DFT results

Calculations on a Si dangling bond (backed by two Si and one Ge, a model of the Pb1 centre) with added F near the interface of SiO₂ on pseudomorphic Si₀.₅Ge₀.₅(001) with the in-plane lattice constant of Si (1.0 Å into the Si0.5Ge0.5 from interface 1) with HISS (remark: one site in one model; shallow levels aren't counted; a lower structure may be missing) yield a thermodynamically stable charge state for all Fermi levels in the Si₀.₅Ge₀.₅ gap of 0.00 e. With r2SCAN ΔSCF, we obtain for F on O's site next to Zr on Sc's site in cubic Sc2O3 in Ia-3 (charge -2, on the Sc site with 6 O at 2.08 to 2.16 Å, atom: F with 3 Sc at 2.15 to 2.28 Å, 1 Zr at 2.62 Å and 4 O at 2.68 to 2.77 Å, part of the defect) (remark: such values missed their lab check, which had only other elements) a F 1s core-level shift with respect to F_O in the +1 charge state of -1.33 eV, a F 1s BE shift due to initial-state effects, relative to the F-on-O defect at q = +1 of -1.08 eV and a final-state relaxation contribution to the F 1s BE shift (reference: F on the O sublattice at charge +1) of -0.25 eV. With r2SCAN, we obtain for a Ga atom (bonded to 4 O; 3.59 Å from the defect) at an O vacancy with one H 2.8 Å away (charge -1; as H on metal; the missing O was bonded to 2 Ga and 1 Zn; the metals nearest to the vacant site are Ga at 1.5 Å, Ga at 1.5 Å, Zn at 2.6 Å, Ga at 3.5 Å and Zn at 3.5 Å) in amorphous Ga-Zn mixed oxide with a molar Ga-to-Zn ratio of 2:1 (remark: such values missed their lab check; a learned potential made the glass; metals trap two of the electrons) a C_Q(⁷¹Ga) of -30.0 MHz and a quadrupole asymmetry parameter η of 0.88. Calculations on a nearest-neighbor Si_Hf–Oᵢ pair in hafnium zirconate in Pc (polar orthorhombic phase, Hf and Zr in alternate (001) planes, charge +2, at a 4-fold site of O, C1 symmetry, local vibrational mode: the 5th highest of 5, mainly a stretch of O-Si) with r2SCAN (remark: its lab check passed, but had no case like this; may lie within the host's longitudinal optical band) yield a ²⁸Si→³⁰Si isotope shift of the harmonic frequency for the defect's Si atom of -3.4 1/cm. With r2SCAN+rVV10, we obtain for a 3-atom Sb cluster on TiN(111) capped by 1 ML O occupying the N sites of the following layer (lowest flat-lying form) (remark: an idealized termination) a minimum Sb–Sb distance within the cluster of 2.72 angstrom, a distance to the nearest surface O atom of 2.36 angstrom, a cluster net charge from Bader analysis of 0.84 e, a cluster-projected net spin moment, Hirshfeld scheme of 0.0 μ_B and an adhesion energy relative to the free cluster frozen in its supported geometry (positive = bound) of 1.51 eV. Calculations on Re_2 on Si(111) terminated with 1 ML CH₃, counted as one CH₃ per top Si atom (lowest form found, unreacted with the surface) with PBEsol (remark: the same calculation in r2SCAN+rVV10 missed its lab check; rests on an intact structure that is metastable against reacting with the surface; a cluster reacted with the surface in this method) yield a cluster binding energy per atom vs. separated adatoms on the surface (positive = bound) of 2.41 eV, a detachment energy of one atom to an isolated adatom of 4.83 eV, a per-atom energy with the bulk metal as zero of 6.30 eV and an Eb/n relative to isolated gas-phase atoms (positive = bound) of 2.49 eV. With r2SCAN, we obtain for an O atom (bonded to 1 In and 3 Zn; 2.86 Å from the defect) at an O vacancy holding one H (charge -1; as H on metal; the missing O was bonded to 1 Ga and 3 Zn; nearest metals Zn at 1.6 Å, Zn at 1.8 Å, Ga at 1.9 Å, Zn at 2.0 Å and In at 3.4 Å) in amorphous InGaZnO4 (remark: not checked against measurements; a learned potential made the glass; metals trap two of the electrons, and in HSE06 such forms are almost never as stable as charge +1; without the cell's charged background, about 0.2 eV higher per unit of positive charge; with the core hole its sign may differ) an initial-state O 1s core-level shift (CLS) from the mean O binding energy in the defect-free film of 0.16 eV and an initial-state O 1s core-level binding energy shift relative to the same atom in the defect-free structure of 0.08 eV. Calculations on Os_Ir in iridium in Fm3̄m with r2SCAN yield a net Bader charge of osmium of 0.35 e, a magnetic moment on the Os atom of 0 μ_B, a relaxation volume of -0.2 Å3 and a nearest Os–Ir separation of 2.70 angstrom.